Simulation summary

[B3LYP] In9Al2GaSe12 [P31m] (remark: doubtful: it includes the strain energy of another functional's geometry): mixing enthalpy with respect to P3m1 In3GaSe4 and P3m1 In3AlSe4 = -2.449 meV per atom